Calculated properties

* HfSn4SSe9, sheet: r2SCAN+rVV10 (remark: doubtful) valence band maximum below the vacuum level 6.16 eV
* Sb2Se3, Te-on-Se substitution (site 1 of 2) in a sheet, 1 in 18: HISS (remark: doubtful: the result may have an error that comes from the set-up or the analysis) valence band maximum below the vacuum level 5.59 eV
* Cl3RbSn (100) (P21/m, no. 11), 10.9 Å film: HISS valence band maximum below the vacuum level 6.84 eV
* As2InK2Li (110) (Cmce, no. 64), 9.9 Å film: HSEsol valence band maximum below the vacuum level 3.80 eV